* dissociation of adsorbed AlHCl2 into adsorbed AlHCl and Cl on the Al/Ir-terminated IrAl(110) surface: optB88-vdW//rev-vdW-DF2 (remark: the same calculation in rev-vdW-DF2 missed its lab check) Ea,app (from the gas-phase reactant) -2.58 eV
* NH3* → NH2* + H* on Cp-precovered Ru(0001) (1.9 Cp/nm²), 1.59 nm² cell: RPBE//rev-vdW-DF2 (remark: any barrier to entering the layer is left out) Ea,app (from the gas-phase reactant) 0.95 eV
* elementary step SiHF3* + * → SiHF2* + F* on C54-TiSi2(111) with Si termination: r2SCAN+rVV10//rev-vdW-DF2 (remark: the same calculation in rev-vdW-DF2 missed its lab check; a lower path, on which other bonds change too, may exist) Ea,app (from the gas-phase reactant) 1.03 eV
* surface reaction RhCl(PF3)2(ads) → RhCl(PF3)(ads) + PF3(ads) on NH-covered Rh(111) (3.8 NH per nm²), 1.57 nm² cell: RPBE//rev-vdW-DF2 Ea,app (from the gas-phase reactant) -1.17 eV, ΔETS relative to the clean surface (gas-phase reference for both) 0.23 eV
* elementary step cyclo[CH(CH2CH3)CH2CH2CH2CH2]* → cyclo[C(CH2CH3)CH2CH2CH2CH2]* + H* on the Al/Co-terminated CoAl(110) surface: RPBE//rev-vdW-DF2 Ea,app (from the gas-phase reactant) 1.77 eV
* CO* → C* + O* on O-precovered Mo(110) (10.7 O/nm²), 1.12 nm² cell: optB88-vdW//rev-vdW-DF2 (remark: the same calculation in rev-vdW-DF2 missed its lab check on clean surfaces' barriers; the layer has a lower arrangement that the search missed; the layer rearranges into a higher form than its reference, and a lower one may exist; any barrier to entering the layer is left out) Ea,app (from the gas-phase reactant) -0.37 eV
* dissociation of adsorbed SiH3Cl into adsorbed SiH2Cl and H on the Co/Si-terminated CoSi2(110) surface: RPBE//rev-vdW-DF2 (remark: it probably has a faster way to split; the saddle is mainly another motion than the bond's breaking) Ea,app (from the gas-phase reactant) 0.21 eV
* reaction Cu(acac)2* → Cu(CH3C(O)CHC(CH2)O)(acac)* + H* on Al-terminated θ-CuAl2(001) precovered with 5.5 C2H5 per nm², 1.83 nm² cell, acac: acetylacetonate: RPBE//rev-vdW-DF2 (remark: the surface itself rearranges; the layer rearranges into a higher form than its reference, and a lower one may exist) Ea,app (from the gas-phase reactant) 5.00 eV